Task: estimate the GGA-PBE result for a V_Sb⁰ center (site 2 of 2) in a sheet of GeSb2Te4 (supercell size: 28 atoms) (remark: doubtful: the moment doesn't fit the electron count, so bands are partly filled on this k-mesh).
Answer: total spin magnetic moment of the cell 0.774 Bohr magnetons and maximum site-projected spin moment 0.128 Bohr magnetons

Q: What does GGA-PBE give for a neutral W vacancy in NbWS3Te (P3m1) (under +0.8% of biaxial strain in the (0001) plane (on the ordered crystal's own axes), 24-atom cell)?
A: The average DOS within approximately ±0.4 eV of the Fermi level is 0.576 states/eV per atom.